DFT results

Q: What does r2SCAN meta-GGA give for Co–Fe–Nb–B glass (51 at.% Co, 23 at.% Fe, 15 at.% Nb and 11 at.% B) (remark: a learned potential made the glass; the density missed its lab check)?
A: The mean coordination by solid-angle shells is 12.173 and the mean bond length by solid-angle shells is 2.534 Å.

Task: estimate the r2SCAN meta-GGA result for Ni–Zr–Si glass (62 at.% Ni, 25 at.% Zr and 13 at.% Si) (remark: a learned potential made the glass; the density missed its lab check).
Answer: mean coordination by solid-angle shells 11.757 and mean bond length by solid-angle shells 2.689 Å

Task: estimate the r2SCAN meta-GGA result for Fe–Ta–Si–B glass (81 at.% Fe, 6 at.% Ta, 7 at.% Si and 6 at.% B) (remark: a learned potential made the glass; the density missed its lab check).
Answer: mean coordination by solid-angle shells 12.400 and mean bond length by solid-angle shells 2.577 Å

Q: What does r2SCAN meta-GGA give for Co–Ni–Hf glass (59 at.% Co, 22 at.% Ni and 19 at.% Hf) (remark: a learned potential made the glass; the density missed its lab check)?
A: The mean coordination by solid-angle shells is 12.235 and the mean bond length by solid-angle shells is 2.604 Å.

Q: What does r2SCAN meta-GGA give for Fe–Nb–B glass (70 at.% Fe, 8 at.% Nb and 22 at.% B) (remark: a learned potential made the glass; the density missed its lab check)?
A: The mean coordination by solid-angle shells is 12.093 and the mean bond length by solid-angle shells is 2.503 Å.

Q: What does r2SCAN meta-GGA give for Zr–Hf–Si–B glass (55 at.% Zr, 26 at.% Hf, 12 at.% Si and 7 at.% B) (remark: a learned potential made the glass; the density missed its lab check)?
A: The mean coordination by solid-angle shells is 11.810 and the mean bond length by solid-angle shells is 3.079 Å.

Q: What does r2SCAN meta-GGA give for amorphous Fe68Co19Y13 (remark: a learned potential made the glass; the density missed its lab check)?
A: The mean coordination by solid-angle shells is 12.370 and the mean bond length by solid-angle shells is 2.70 Å.

Task: estimate the r2SCAN meta-GGA result for Ni–Mg–Si glass (61 at.% Ni, 16 at.% Mg and 23 at.% Si) (remark: a learned potential made the glass; the density missed its lab check).
Answer: mean coordination by solid-angle shells 12.127 and mean bond length by solid-angle shells 2.562 Å

Task: estimate the r2SCAN meta-GGA result for amorphous Zr42Al28Si21Cu9 (remark: a learned potential made the glass; the density missed its lab check).
Answer: mean coordination by solid-angle shells 11.810 and mean bond length by solid-angle shells 2.936 Å

Q: What does r2SCAN meta-GGA give for Co–Y–Al–B glass (68 at.% Co, 19 at.% Y, 7 at.% Al and 6 at.% B) (remark: a learned potential made the glass; the density missed its lab check)?
A: The mean coordination by solid-angle shells is 11.755 and the mean bond length by solid-angle shells is 2.69 Å.

Task: estimate the r2SCAN meta-GGA result for amorphous Zr50Pt30Cu12B8 (remark: a learned potential made the glass; the density missed its lab check).
Answer: mean coordination by solid-angle shells 11.757 and mean bond length by solid-angle shells 2.935 Å

Task: estimate the r2SCAN meta-GGA result for Fe–Co–B glass (54 at.% Fe, 16 at.% Co and 30 at.% B) (remark: a learned potential made the glass; the density missed its lab check).
Answer: mean coordination by solid-angle shells 11.975 and mean bond length by solid-angle shells 2.398 Å

Q: What does r2SCAN meta-GGA give for Ni–Ir–Ca glass (61 at.% Ni, 34 at.% Ir and 5 at.% Ca) (remark: a learned potential made the glass; the density missed its lab check)?
A: The mean coordination by solid-angle shells is 11.793 and the mean bond length by solid-angle shells is 2.602 Å.

Q: What does r2SCAN meta-GGA give for amorphous Ca32Nb27Ti21Au20 (remark: a learned potential made the glass; the density missed its lab check)?
A: The mean coordination by solid-angle shells is 11.893 and the mean bond length by solid-angle shells is 3.199 Å.

Q: What does r2SCAN meta-GGA give for amorphous Ni55Zr26N10W9 (remark: a learned potential made the glass)?
A: The mean coordination by solid-angle shells is 10.977 and the mean bond length by solid-angle shells is 2.681 Å.

Q: What does r2SCAN meta-GGA give for Ta–Ni–W–B glass (38 at.% Ta, 26 at.% Ni, 14 at.% W and 22 at.% B) (remark: a learned potential made the glass; the density missed its lab check)?
A: The mean coordination by solid-angle shells is 11.657 and the mean bond length by solid-angle shells is 2.683 Å.